Calculated properties

According to SevenNet-0 (machine-learned potential), Cd$_{2}$S$_{3}$SeZn$_{2}$ (P3m1, #156) has a heat of formation of -0.68 eV/atom. According to revTPSS, AsIn$_{3}$NP (P3m1, #156) (remark: doubtful: it includes the strain energy of another functional's geometry) has a heat of formation of 0.10 eV/atom. At the WC level, LiBaTiNbO6 (F-43m) (remark: doubtful: it includes the strain energy of another functional's geometry) shows a heat of formation of -2.83 eV/atom. At the PBE level, As$_{3}$Ga$_{4}$In$_{2}$N$_{3}$ (P3m1, #156) shows a heat of formation of -0.03 eV/atom. At the PBE level, Al$_{2}$BaS$_{6}$Zr (I-42m, #121) shows a heat of formation of -1.17 eV/atom. According to r2SCAN, L12 Ag$_{3}$Au has a heat of formation of -0.06 eV/atom. According to LDA, InGaS2 (P-6m2) (remark: doubtful: it includes the strain energy of another functional's geometry) has a heat of formation of -0.67 eV/atom. According to PBEsol, Al$_{2}$As$_{5}$In$_{2}$Sb (R3m, #160) has a heat of formation of -0.11 eV/atom. At the PBE+D3(BJ) level, InAuP2O6 (C2) shows a heat of formation of -1.40 eV/atom. According to rev-vdW-DF2, CdO$_{2}$Si (P-6m2, #187) has a heat of formation of -1.47 eV/atom. At the LDA level, LiBiO2 (R-3m) shows a heat of formation of -1.57 eV/atom. At the PBEsol level, HfMoN$_{2}$ (P-6m2, #187) shows a heat of formation of -1.00 eV/atom. According to LAK, LuInSi2O7 (C2) (remark: doubtful: it includes the strain energy of another functional's geometry) has a heat of formation of -3.08 eV/atom. According to r²SCAN+rVV10, GeNi$_{2}$PdSi$_{4}$ (Pm, #6) (remark: doubtful: it includes the strain energy of another functional's geometry) has a heat of formation of -0.14 eV/atom. According to rev-vdW-DF2, NbWTe4 (P-6m2) has a heat of formation of -0.24 eV/atom. At the r2SCAN level, Hf2RhGa (Pmmm) (remark: doubtful: it includes the strain energy of another functional's geometry) shows a heat of formation of -0.62 eV/atom.